Relaxed structures from a DFT study of the Ga vacancy at the As core of the Lomer edge dislocation in GaAs (F-43m)

They can include metastable forms and reference structures, such as a clean host or a free molecule. Learned potentials proposed many of the starting structures, and made any amorphous part.

The defect in the dipole's cell (As280Ga279), relaxed in r2SCAN:
559
Lattice="19.9079 -20.1493 -2.0116 19.9108 20.1493 1.9971 0 0 16.0337" pbc="T T T"
Ga 19.965 -17.997 -0.01
As 22.057 -16.56 -0.014
As 18.092 -16.493 -0.012
Ga 24.455 -12.278 -0.012
Ga 20.464 -12.244 -0.013
Ga 16.559 -12.147 -0.01
Ga 12.636 -11.988 -0.007
As 26.521 -10.88 -0.009
As 18.543 -10.755 -0.012
As 22.47 -10.808 -0.012
As 10.617 -10.676 -0.005
As 14.643 -10.68 -0.01
Ga 8.621 -6.677 -0.002
Ga 12.604 -6.678 -0.008
Ga 16.514 -6.564 -0.012
Ga 20.393 -6.473 -0.011
Ga 24.426 -6.45 -0.008
Ga 28.592 -6.334 -0.023
Ga 32.462 -6.332 -0.021
As 10.614 -5.365 -0.004
As 6.715 -5.226 0
As 14.513 -5.225 -0.009
As 18.367 -5.034 -0.009
As 22.333 -5.024 -0.006
As 26.39 -4.974 0.012
As 34.662 -4.972 0.011
Ga 9.395 -1.239 -0.005
Ga 11.826 -1.242 -0.003
Ga 5.558 -0.817 -0.002
Ga 15.665 -0.816 -0.007
Ga 1.548 -0.735 -0.001
Ga 19.682 -0.735 -0.008
Ga 23.72 -0.693 -0.003
Ga 37.334 -0.692 -0.009
Ga 27.744 -0.659 0.061
Ga 33.313 -0.655 0.057
As 30.525 -4.785 0.219
As 19.57 -19.392 1.995
Ga 18.311 -15.088 1.995
Ga 22.277 -15.137 1.992
As 20.344 -13.666 1.992
As 24.359 -13.736 1.991
As 16.478 -13.521 1.994
Ga 18.553 -9.361 1.992
Ga 22.487 -9.357 1.992
Ga 26.54 -9.372 1.993
Ga 30.526 -9.371 1.994
Ga 10.615 -9.336 1.999
Ga 14.641 -9.336 1.995
As 8.603 -8.018 2.003
As 12.629 -8.018 1.997
As 16.591 -7.933 1.993
As 20.487 -7.899 1.993
As 24.484 -7.923 1.993
As 28.522 -7.859 1.994
Ga 10.608 -4.037 2
Ga 6.841 -3.865 2.006
Ga 14.381 -3.865 1.994
Ga 18.152 -3.621 1.994
Ga 22.115 -3.588 1.994
Ga 26.224 -3.455 1.993
Ga 34.832 -3.449 1.991
As 8.788 -2.516 1.998
As 12.436 -2.518 2.004
As 5.123 -2.208 2.002
As 16.102 -2.207 1.999
As 20.029 -2.138 1.997
As 24.016 -2.11 1.996
As 37.038 -2.109 1.99
As 28.192 -2.032 1.995
As 32.863 -2.028 1.991
Ga 8.197 1.915 1.999
Ga 13.026 1.913 2.003
Ga 4.071 2.104 2
Ga 17.158 2.102 2.001
Ga 21.176 2.151 1.998
Ga 25.105 2.214 1.996
Ga 35.951 2.216 1.988
Ga 28.801 2.647 1.992
Ga 32.254 2.65 1.992
As 10.614 3.11 2.002
As 6.252 3.467 1.998
As 14.977 3.463 2.006
As 19.083 3.586 2.004
As 23.052 3.654 2.001
As 26.778 3.92 1.995
As 34.277 3.922 1.99
As 30.527 4.263 1.992
Ga 8.612 7.732 2
Ga 12.622 7.731 2.001
Ga 16.686 7.869 2.003
Ga 20.677 7.902 2.002
Ga 24.584 8.001 1.998
Ga 28.507 8.161 1.994
As 10.617 9.249 2.004
As 14.62 9.268 2.004
As 18.671 9.337 2.004
As 22.6 9.392 2.001
As 26.501 9.469 1.997
Ga 24.625 13.584 2
Ga 16.717 13.699 2.004
Ga 20.748 13.674 2
As 18.809 15.124 2.002
As 22.773 15.113 1.999
As 30.527 -4.786 3.766
Ga 27.743 -0.657 3.927
Ga 33.314 -0.654 3.923
Ga 19.961 -18 4
As 22.054 -16.561 3.995
As 18.089 -16.496 4.002
Ga 24.454 -12.278 3.995
Ga 20.464 -12.245 3.997
Ga 16.558 -12.147 3.999
Ga 12.636 -11.988 4.001
As 26.521 -10.88 3.994
As 18.542 -10.755 3.997
As 22.47 -10.809 3.995
As 10.617 -10.676 4.004
As 14.642 -10.68 3.999
Ga 8.621 -6.677 4.007
Ga 12.604 -6.678 4.001
Ga 16.514 -6.564 3.997
Ga 20.393 -6.473 3.997
Ga 24.428 -6.45 3.994
Ga 28.594 -6.333 4.011
Ga 32.463 -6.332 4.009
As 10.615 -5.365 4.005
As 6.715 -5.225 4.009
As 14.513 -5.225 4
As 18.368 -5.034 3.998
As 22.334 -5.024 3.995
As 26.391 -4.974 3.976
As 34.662 -4.972 3.972
Ga 9.395 -1.239 4.004
Ga 11.827 -1.242 4.008
Ga 5.558 -0.816 4.008
Ga 15.665 -0.816 4.003
Ga 1.548 -0.735 4.008
Ga 19.682 -0.735 4.001
Ga 23.72 -0.693 3.994
Ga 37.335 -0.692 3.988
As 7.75 0.53 4.002
As 13.475 0.527 4.01
As 3.684 0.701 4.004
As 17.545 0.699 4.007
As 21.572 0.756 4.004
As 25.586 0.853 4.008
As 35.47 0.855 4
As 29.277 1.299 3.99
As 31.779 1.301 3.991
Ga 10.616 4.647 4.006
Ga 6.419 4.916 4.003
Ga 14.811 4.913 4.008
Ga 18.863 5.009 4.008
Ga 22.832 5.059 4.005
Ga 26.679 5.289 3.996
Ga 34.376 5.291 3.992
Ga 30.528 5.559 3.993
As 8.587 6.218 4.005
As 12.645 6.217 4.006
As 16.781 6.409 4.009
As 20.798 6.48 4.008
As 24.666 6.627 4.002
As 28.519 6.83 3.998
As 32.537 6.831 3.995
Ga 14.604 10.776 4.005
Ga 18.655 10.789 4.006
Ga 22.589 10.787 4.005
Ga 26.5 10.813 4.001
As 16.658 12.225 4.005
As 20.654 12.248 4.005
As 24.551 12.214 4.004
As 12.623 12.29 4.006
Ga 22.985 16.526 4.003
Ga 19.029 16.56 4.003
As 21.111 18.011 4
Ga 30.529 -3.5 5.869
As 19.548 -19.399 6.001
Ga 18.307 -15.091 6.006
Ga 22.274 -15.139 6
As 20.341 -13.667 6.001
As 24.356 -13.738 5.998
As 16.477 -13.521 6.003
Ga 18.551 -9.361 6.001
Ga 22.483 -9.36 5.999
Ga 26.523 -9.392 6.004
Ga 30.526 -9.394 6.006
Ga 10.615 -9.335 6.008
Ga 14.64 -9.336 6.003
As 8.604 -8.017 6.012
As 12.629 -8.017 6.005
As 16.59 -7.933 6.002
As 20.486 -7.899 6.001
As 24.481 -7.925 5.996
As 28.512 -7.885 5.992
Ga 10.608 -4.036 6.008
Ga 6.835 -3.863 6.015
Ga 14.387 -3.863 6.003
Ga 18.167 -3.621 6.002
Ga 22.149 -3.592 5.997
Ga 26.253 -3.528 5.974
Ga 34.801 -3.527 5.972
As 8.785 -2.517 6.006
As 12.438 -2.519 6.013
As 5.113 -2.21 6.01
As 16.112 -2.209 6.007
As 20.053 -2.141 6.004
As 24.068 -2.113 5.996
As 36.984 -2.113 5.99
As 28.23 -2.027 5.962
As 32.825 -2.026 5.958
Ga 8.196 1.914 6.008
Ga 13.028 1.913 6.012
Ga 4.067 2.103 6.01
Ga 17.161 2.101 6.01
Ga 21.18 2.148 6.008
Ga 25.108 2.212 6.007
Ga 35.947 2.213 5.999
Ga 28.797 2.653 5.977
Ga 32.258 2.654 5.977
As 10.614 3.109 6.009
As 6.25 3.466 6.006
As 14.979 3.462 6.014
As 19.087 3.584 6.013
As 23.055 3.652 6.014
As 26.775 3.924 6.003
As 34.28 3.925 5.998
As 30.527 4.263 5.997
Ga 8.612 7.731 6.01
Ga 12.622 7.731 6.011
Ga 16.686 7.869 6.012
Ga 20.678 7.902 6.012
Ga 24.585 8.001 6.006
Ga 28.508 8.161 6.001
As 10.617 9.248 6.007
As 14.621 9.267 6.007
As 18.672 9.337 6.011
As 22.601 9.392 6.01
As 26.502 9.469 6.006
Ga 24.625 13.584 6.009
Ga 16.716 13.699 6.005
Ga 20.748 13.675 6.009
As 18.809 15.124 6.003
As 22.773 15.113 6.006
Ga 19.95 -18.005 8.007
As 22.046 -16.566 8.002
As 18.072 -16.509 8.005
Ga 24.449 -12.285 8.005
Ga 20.463 -12.245 8.004
Ga 16.556 -12.147 8.007
Ga 12.635 -11.987 8.011
As 26.517 -10.89 8.006
As 18.541 -10.755 8.005
As 22.469 -10.809 8.003
As 10.617 -10.675 8.012
As 14.641 -10.68 8.008
Ga 8.621 -6.676 8.016
Ga 12.604 -6.676 8.009
Ga 16.516 -6.563 8.005
Ga 20.394 -6.473 8.005
Ga 24.409 -6.467 8.002
Ga 28.491 -6.393 7.996
Ga 32.563 -6.393 7.996
As 10.615 -5.365 8.013
As 6.714 -5.225 8.018
As 14.514 -5.225 8.009
As 18.37 -5.033 8.007
As 22.336 -5.023 8.004
As 26.375 -4.975 7.996
As 34.677 -4.976 7.994
As 30.527 -4.862 7.985
Ga 9.394 -1.239 8.012
Ga 11.827 -1.241 8.015
Ga 5.549 -0.818 8.015
Ga 15.674 -0.817 8.011
Ga 1.531 -0.739 8.015
Ga 19.698 -0.739 8.008
Ga 23.748 -0.704 8.002
Ga 27.841 -0.661 7.976
Ga 33.215 -0.66 7.973
Ga 37.306 -0.704 7.996
As 7.745 0.527 8.009
As 13.48 0.525 8.017
As 3.673 0.698 8.011
As 17.556 0.696 8.014
As 21.593 0.749 8.011
As 25.631 0.823 8.004
As 35.423 0.823 7.996
As 29.282 1.331 7.998
As 31.772 1.331 7.998
Ga 10.616 4.643 8.014
Ga 6.416 4.913 8.012
Ga 14.814 4.91 8.017
Ga 18.866 5.007 8.016
Ga 22.835 5.056 8.017
Ga 26.682 5.291 8.005
Ga 34.373 5.293 8
Ga 30.528 5.557 8.002
As 8.586 6.214 8.012
As 12.646 6.213 8.013
As 16.783 6.407 8.016
As 20.801 6.478 8.018
As 24.667 6.626 8.011
As 28.521 6.831 8.007
As 32.535 6.832 8.003
Ga 14.62 10.757 8.016
Ga 18.66 10.786 8.014
Ga 22.59 10.786 8.014
Ga 26.501 10.813 8.01
As 16.662 12.222 8.008
As 20.656 12.247 8.013
As 24.552 12.214 8.013
As 12.631 12.265 8.003
Ga 22.97 16.526 8.01
Ga 18.994 16.557 8.005
As 21.087 18.007 8.006
As 19.547 -19.399 10.011
Ga 18.306 -15.092 10.005
Ga 22.271 -15.142 10.007
As 20.34 -13.668 10.005
As 24.353 -13.743 10.007
As 16.476 -13.522 10.01
Ga 18.552 -9.361 10.009
Ga 22.48 -9.364 10.008
Ga 26.518 -9.396 10.009
Ga 10.615 -9.335 10.017
Ga 14.64 -9.335 10.012
As 8.603 -8.017 10.02
As 12.629 -8.017 10.014
As 16.591 -7.933 10.01
As 20.486 -7.898 10.01
As 24.48 -7.926 10.01
As 28.516 -7.881 10.01
Ga 10.609 -4.035 10.017
Ga 6.834 -3.862 10.023
Ga 14.389 -3.863 10.011
Ga 18.172 -3.621 10.011
Ga 22.155 -3.595 10.011
Ga 26.251 -3.536 10.011
Ga 34.804 -3.537 10.009
Ga 30.528 -3.4 10.007
As 8.785 -2.517 10.014
As 12.438 -2.518 10.021
As 5.11 -2.211 10.019
As 16.115 -2.21 10.016
As 20.06 -2.142 10.014
As 24.077 -2.115 10.012
As 36.975 -2.116 10.006
As 28.236 -2.028 10.01
As 32.818 -2.027 10.007
Ga 8.192 1.911 10.015
Ga 13.031 1.91 10.02
Ga 4.061 2.1 10.017
Ga 17.167 2.098 10.017
Ga 21.19 2.143 10.015
Ga 25.132 2.192 10.013
Ga 35.922 2.193 10.005
Ga 28.795 2.657 10.009
Ga 32.259 2.658 10.009
As 10.614 3.105 10.017
As 6.245 3.463 10.013
As 14.983 3.459 10.021
As 19.094 3.58 10.02
As 23.07 3.639 10.017
As 26.775 3.925 10.012
As 34.279 3.926 10.007
As 30.527 4.264 10.009
Ga 8.608 7.721 10.018
Ga 12.626 7.72 10.02
Ga 16.692 7.862 10.021
Ga 20.679 7.902 10.019
Ga 24.586 8.001 10.015
Ga 28.509 8.162 10.011
As 10.617 9.237 10.017
As 14.625 9.258 10.019
As 18.672 9.336 10.019
As 22.602 9.391 10.018
As 26.503 9.469 10.014
Ga 24.624 13.585 10.017
Ga 16.736 13.681 10.013
Ga 20.748 13.674 10.016
As 18.806 15.125 10.012
As 22.77 15.113 10.015
Ga 19.96 -18 12.014
As 22.052 -16.563 12.011
As 18.088 -16.496 12.008
Ga 24.449 -12.285 12.01
Ga 20.462 -12.246 12.01
Ga 16.558 -12.147 12.015
Ga 12.635 -11.988 12.019
As 26.517 -10.89 12.013
As 18.541 -10.756 12.012
As 22.468 -10.811 12.012
As 10.617 -10.676 12.02
As 14.642 -10.68 12.015
Ga 8.621 -6.676 12.024
Ga 12.604 -6.676 12.017
Ga 16.516 -6.563 12.014
Ga 20.393 -6.474 12.015
Ga 24.409 -6.467 12.018
Ga 28.49 -6.393 12.024
Ga 32.563 -6.393 12.023
As 10.614 -5.365 12.021
As 6.714 -5.225 12.025
As 14.514 -5.225 12.017
As 18.37 -5.033 12.016
As 22.336 -5.023 12.018
As 26.375 -4.975 12.025
As 34.677 -4.976 12.023
As 30.527 -4.862 12.028
Ga 9.394 -1.239 12.02
Ga 11.827 -1.242 12.023
Ga 5.549 -0.818 12.024
Ga 15.674 -0.818 12.019
Ga 1.531 -0.739 12.025
Ga 19.698 -0.739 12.019
Ga 23.748 -0.705 12.023
Ga 27.841 -0.662 12.046
Ga 33.215 -0.661 12.043
Ga 37.306 -0.704 12.017
As 7.745 0.527 12.018
As 13.48 0.524 12.026
As 3.672 0.698 12.02
As 17.556 0.696 12.023
As 21.593 0.749 12.021
As 25.631 0.823 12.022
As 35.423 0.823 12.014
As 29.283 1.331 12.021
As 31.772 1.331 12.02
Ga 10.615 4.638 12.021
Ga 6.414 4.91 12.019
Ga 14.815 4.907 12.024
Ga 18.868 5.004 12.023
Ga 22.835 5.055 12.017
Ga 26.682 5.291 12.018
Ga 34.373 5.292 12.013
Ga 30.528 5.557 12.016
As 8.585 6.209 12.021
As 12.647 6.208 12.022
As 16.786 6.402 12.025
As 20.801 6.477 12.022
As 24.668 6.626 12.019
As 28.521 6.831 12.015
As 32.534 6.831 12.011
Ga 10.618 10.745 12.021
Ga 14.625 10.753 12.022
Ga 18.662 10.783 12.023
Ga 22.59 10.786 12.022
Ga 26.501 10.814 12.018
As 16.663 12.221 12.021
As 20.655 12.248 12.021
As 24.551 12.215 12.021
As 12.628 12.267 12.021
Ga 22.966 16.526 12.02
Ga 18.988 16.553 12.019
As 21.081 18.006 12.017
As 19.569 -19.392 14.018
Ga 18.31 -15.089 14.017
Ga 22.276 -15.138 14.016
As 20.343 -13.666 14.015
As 24.358 -13.737 14.016
As 16.478 -13.521 14.019
Ga 18.552 -9.362 14.017
Ga 22.483 -9.361 14.017
Ga 26.523 -9.392 14.016
Ga 30.526 -9.394 14.014
Ga 10.615 -9.336 14.024
Ga 14.64 -9.336 14.019
As 8.603 -8.018 14.028
As 12.629 -8.018 14.021
As 16.59 -7.934 14.018
As 20.486 -7.899 14.018
As 24.481 -7.926 14.023
As 28.512 -7.884 14.028
Ga 10.608 -4.035 14.025
Ga 6.835 -3.863 14.031
Ga 14.387 -3.863 14.019
Ga 18.167 -3.621 14.02
Ga 22.149 -3.592 14.026
Ga 26.253 -3.528 14.046
Ga 34.802 -3.527 14.045
As 8.785 -2.517 14.023
As 12.438 -2.519 14.029
As 5.113 -2.21 14.028
As 16.112 -2.209 14.025
As 20.053 -2.141 14.024
As 24.068 -2.114 14.029
As 36.984 -2.114 14.023
Ga 8.195 1.912 14.023
Ga 13.028 1.911 14.028
Ga 4.066 2.102 14.024
Ga 17.162 2.099 14.025
Ga 21.181 2.147 14.023
Ga 25.108 2.211 14.019
Ga 35.946 2.213 14.012
Ga 28.797 2.653 14.042
Ga 32.258 2.654 14.04
As 10.614 3.106 14.026
As 6.249 3.464 14.022
As 14.98 3.46 14.03
As 19.087 3.583 14.028
As 23.055 3.651 14.021
As 26.775 3.923 14.021
As 34.28 3.924 14.016
As 30.527 4.263 14.021
Ga 8.608 7.721 14.024
Ga 12.625 7.721 14.024
Ga 16.691 7.862 14.026
Ga 20.68 7.9 14.026
Ga 24.585 8.001 14.023
Ga 28.508 8.161 14.019
As 10.617 9.237 14.026
As 14.624 9.259 14.026
As 18.673 9.335 14.028
As 22.601 9.391 14.026
As 26.502 9.468 14.022
Ga 24.624 13.585 14.025
Ga 16.736 13.681 14.029
Ga 20.748 13.674 14.026
As 18.806 15.125 14.026
As 22.77 15.113 14.024
Ga 30.53 -3.505 14.146
As 28.23 -2.029 14.059
As 32.825 -2.027 14.057
As 7.75 0.529 16.027
As 13.475 0.527 16.035
As 3.684 0.701 16.029
As 17.545 0.699 16.031
As 21.572 0.756 16.028
As 25.586 0.852 16.018
As 35.469 0.854 16.011
As 29.277 1.298 16.028
As 31.779 1.301 16.027
Ga 10.615 4.643 16.029
Ga 6.417 4.914 16.027
Ga 14.812 4.911 16.032
Ga 18.863 5.008 16.032
Ga 22.832 5.058 16.028
Ga 26.679 5.289 16.026
Ga 34.376 5.291 16.022
Ga 30.528 5.559 16.024
As 8.586 6.215 16.03
As 12.645 6.214 16.032
As 16.781 6.408 16.034
As 20.798 6.479 16.032
As 24.666 6.627 16.028
As 28.518 6.83 16.023
As 32.536 6.831 16.02
Ga 14.619 10.758 16.029
Ga 18.659 10.786 16.032
Ga 22.59 10.786 16.03
Ga 26.5 10.813 16.026
As 16.661 12.222 16.035
As 20.655 12.247 16.03
As 24.551 12.214 16.029
As 12.63 12.266 16.04
Ga 22.97 16.526 16.029
Ga 18.994 16.557 16.034
As 21.088 18.007 16.027
